DFT results

Formula	System	Method	Remark	Result
a free-standing (101) film of 6 cation layers cut from anatase (I41/amd) TiO2	2×1 cell, bare, doped with 2 N for O and 1 O vacancy per 39 Å² cell, dopants in the middle layers	one-shot HSE06 on r2SCAN+rVV10 orbitals and geometries	not checked against measurements	solution energy (taking up NH3 and giving off H2O) 2.408 eV per N
Pca2_1 Hf0.5Zr0.5O2 (100) slab in vacuum (6 cation layers)	polar axis c, Hf and Zr in alternate planes, 1×2 cell, bare, doped with 1 N for O and 1 F for O per 51 Å² cell, dopants in the middle layers	r2SCAN on r2SCAN+rVV10 geometries	not checked against measurements; the doped film is only metastable	solution energy (taking up HF and NH3 and giving off H2O) 1.953 eV per N